DFT results

HSE06+D3(BJ) run on TeO3 (No. 114), at 2 GPa finished: calculated smallest direct gap = 1.926 eV
PBEsol+SOC run on Fe2Ru9Cu (No. 123), under biaxial strain of +1.5% in the (001) plane finished: density of states within about 0.4 eV of the Fermi level = 1.190 states/eV per atom, largest spin moment on one atom = 1.227 μB, largest orbital moment on one atom, in size = 0.042 μB
LDA run on Ni3Ga (I4/mmm) finished: volume = 10.7 Å³/atom
r2SCAN run on Cu2GaFeO4 (P-6m2), +0.75% shear strain between [1-100] and [0001] finished: largest spin moment on one atom = 4.030 μB, energy relative to the unstrained cell = 0.061 meV/atom, shear stress = 0.202 GPa
MACE-MPA-0 (machine-learned potential) run on GeHfO3 (No. 221) finished: formation energy = -2.30 eV/atom
SevenNet-l3i5 (machine-learned potential) run on SmOBr (No. 166) finished: lowest optical phonon at the zone centre (negative if imaginary) = 61.85 cm⁻¹
LDA run on K2PbSnGeTe4 (No. 8) (remark: doubtful: it includes the strain energy of another functional's geometry) finished: formation energy = -0.54 eV/atom
HSE06 run on LiTiCoSn (No. 216) finished: electron effective mass = 3.41 m_e
PET-MAD-S 1.6 (machine-learned potential) run on BaCuAlH6 (No. 216) finished: lowest optical phonon at the zone centre (negative if imaginary) = 59.47 cm⁻¹
mBEEF run on PSeO (I4/mmm) finished: volume = 14.9 Å³/atom
PBEsol run on HfTiSi2O8 (No. 119) finished: density = 5.555 g/cm³, mean distance to the nearest neighbour = 1.700 Å, lattice constant a = 6.440 Å, lattice constant c = 5.917 Å, mean distance from the Ti site to its 8 nearest neighbours = 2.113 Å
SevenNet-l3i5 (machine-learned potential) run on Ti3MoCo2Cu2 (No. 99) finished: formation energy = -0.15 eV/atom
MS1 run on LaNiRhSn2 (No. 129) finished: density of states within about 0.2 eV of the Fermi level = 0.464 states/eV per atom
r²SCAN+rVV10 run on AlB3N3Sb (No. 187), in the AlB3N3As lattice finished: reflectance at 589 nm = 21.77 %, refractive index at 589 nm = 2.729, extinction coefficient at 589 nm = 0.218, refractive index at 193 nm = 2.110, extinction coefficient at 193 nm = 1.745
r2SCAN run on LaPdCuLi (R3m) finished: volume = 20.1 Å³/atom
LDA run on CrSiSe3 (No. 148) finished: largest spin moment on one atom = 2.792 μB